Simulation summary

Calculations on AlNi12V3 (P-6m2) with DFT (r2SCAN) yield a bulk elastic modulus of 228 GPa. Calculations on Ga2Sr2Ba3 (C2/m) with DFT (r2SCAN) yield a bulk elastic modulus of 15 GPa. Calculations on Y3AsS2 (P-3m1) with DFT (r2SCAN) yield a bulk elastic modulus of 92 GPa. With DFT (r2SCAN), we obtain for In3CuSr4 (Pmm2) a bulk elastic modulus of 26 GPa. With DFT (r2SCAN), we obtain for Cu3NiHf2 (P4mm) a bulk elastic modulus of 156 GPa. Calculations on Li2SeO4·H2O (P2_1) with DFT (r2SCAN) yield a bulk elastic modulus of 22 GPa. Calculations on V2Ru3Ir3 (P-6m2) with DFT (r2SCAN) yield a bulk elastic modulus of 325 GPa. Calculations on V2BaSiO8 (C2/m) with DFT (r2SCAN) yield a bulk elastic modulus of 66 GPa.